Simulation summary

With DFT-r2SCAN, we obtain for SrLa2Pt2 (space group P4/mbm) a C<sub>abs</sub>/V of a small sphere in water (400–700 nm) of 21 μm²/μm³ and a C<sub>abs</sub>/V of a small sphere in water (700–1350 nm) of 6.2 μm²/μm³.
Calculations on Ti4CrRh3 (space group P4/mmm) with DFT-r2SCAN yield a shear elastic modulus of 50.0 GPa, a Young's modulus of elasticity of 138 GPa, a Poisson coefficient of 0.38, a D<sub>calc</sub> of 7.90 g/cm³, a bulk modulus B of 183 GPa and an A<sub>U</sub> of 2.2.